Simulation summary

We ran LDA on tetragonal YRh2B2C (space group I4/mmm) (remark: doubtful: it includes the strain energy of another functional's geometry) and found that its energy of formation is -0.63 eV per atom.
We ran LDA on rhombohedral CSi9 (space group R3m) (remark: doubtful: it includes the strain energy of another functional's geometry) and found that its energy of formation is 0.21 eV per atom.
We ran PET-OMat-S (machine-learned potential) on tetragonal Ni8Al3C (space group P422) and found that its energy of formation is -0.04 eV per atom.
We ran LDA on rhombohedral K2RbLaI6 (space group R3) (remark: doubtful: it includes the strain energy of another functional's geometry) and found that its energy of formation is -1.79 eV per atom.